Calculated properties

scandium zirconium sulfide Sc6ZrS8 (Fm-3m, cubic), neutral Zr(S) defect (5-fold site), supercell of 30 atoms
functional: DFT (LDA)
N(E) within ~0.4 eV of E_F: 0.522 states/eV per atom

ScTiN (Pnma), (010) surface, 9.4 Å film
functional: DFT (LDA)
N(E) within ~0.2 eV of E_F: 0.889 states/eV per atom

HfZrS2Te2, sheet
functional: DFT-PBEsol
work function φ: 5.08 eV

intermetallic RhCo3 (P6_3/mmc, hexagonal), neutral H(i) defect, 24-site supercell, μ_Co at the Co-rich limit
functional: hybrid DFT (HSE06)
remark: doubtful: it includes the strain energy of another functional's geometry
E_form: -0.42 eV

kesterite-type Cu2ZnSiS4
functional: DFT-PBEsol
CBM effective mass: 0.21 m_0

Mg2SeTe (R3m, rhombohedral), S(Se) defect, 1 out of 16
functional: DFT (r2SCAN)
unit-cell parameter a: 4.377 Å
c-axis lattice parameter: 21.52 Å
avg. dopant–NN distance (4 neighbors): 2.522 Å
relative change in volume per atom: -0.443 %

Si5C3 (P3m1, trigonal), (11-20) surface plane, d_slab = 7.9 Å
functional: DFT (LDA)
N(E) within ~0.2 eV of E_F: 0.222 states/eV per atom

Na2AcSbTe4 (P2/m, monoclinic), Se(Te) defect (next to 1 Ac, 3 Na and 2 Sb), 1 out of 16
functional: DFT (r2SCAN)
unit-cell parameter a: 7.952 Å
b: 4.587 Å
c-axis lattice parameter: 7.961 Å
avg. dopant–NN distance (6 neighbors): 3.122 Å
relative change in volume per atom: -1.033 %

HfZrTiS2Se4 (P-1, triclinic)
functional: HSE06+D3(BJ)
remark: doubtful: it includes the strain energy of another functional's geometry
E_form: -1.54 eV per atom

Nb2In (I4/mmm), Cr substituting for Nb, 1 in 18
functional: DFT (r2SCAN)
substitution energy: 0.94 eV

niobium tungsten molybdenum silicide NbWMo2Si8 (I4/mmm, tetragonal), neutral W(Mo) defect, 24-atom cell, μ_i = μ_i(pure element)
functional: hybrid DFT (HSE06)
remark: doubtful: it includes the strain energy of another functional's geometry
E_form: 0.49 eV

intermetallic Ru2CoNi2Al3 (R3m, rhombohedral), (11-20) surface plane, d_slab = 4.1 Å
functional: DFT-PBEsol
N(E) within ~0.2 eV of E_F: 0.954 states/eV per atom
spin polarization near the Fermi level: -17.26 %
largest local spin magnetic moment μ_spin: 1.719 μB

niobium silicide Nb2Si (I4/mcm, tetragonal), (101) surface plane, d_slab = 3.9 Å
functional: hybrid DFT (HSE06)
remark: doubtful: it includes the strain energy of another functional's geometry
specific surface energy: 2.43 J/m²

InGaS2Se (Cm)
functional: hybrid DFT (HSE06)
computed width of the largest electronic gap close to E_F: 1.335 eV
computed E_LUMO − E_HOMO: 1.335 eV

Cs2K4IBr5 (Cmmm, orthorhombic)
functional: PET-OMat-S (machine-learned potential)
E_form: -1.80 eV per atom

intermetallic Pt7Cu2 (P-31m, trigonal)
functional: r2SCAN+SOC
N(E) within ~0.4 eV of E_F: 0.975 states/eV per atom

Ta2Pt3S2Se8 (P-1, triclinic), Sb(Ta) defect, 1 out of 4
functional: rVV10
substitution energy: 2.09 eV

Ba5SrSO5 (Cm, monoclinic)
functional: r2SCAN+D3(BJ)-ATM
reciprocal of the direction-averaged inverse hole effective mass: 1.277 m_0
enthalpy of mixing ΔH_mix from the C2/m end members Ba5SrO6 and Ba5SrS6: 63.93 meV per atom

Ti4PdAu (P4/mmm)
functional: DFT (r2SCAN)
B_0: 148 GPa

Zr2S3Se (C2/m), sheet, 2 layers
functional: PET-OMat-S+D3(BJ) (machine-learned potential)
cleaving energy: 0.39 J/m²

thallium mercury selenide Tl2HgSe2 (Pbam, orthorhombic), (010) surface plane, d_slab = 11.4 Å
functional: hybrid DFT (HSE06)
valence band maximum below the vacuum level: 5.46 eV

Ti2MnIr2CoAl2 (P-4m2, tetragonal), neutral v(Ti) defect, 32-atom cell, μ_i = μ_i(pure element)
functional: DFT (r2SCAN)
remark: doubtful
E_form: 2.71 eV

L10 VIr (P4/mmm), Mg substituting for V, 1 in 16
functional: DFT-PBEsol
N(E) within ~0.4 eV of E_F: 1.037 states/eV per atom

lithium technetium fluoride LiTcF6 (Fm-3m, cubic), neutral Tc(Li) defect, 32-atom cell, μ_i = μ_i(pure element)
functional: DFT (r2SCAN)
E_form: 3.63 eV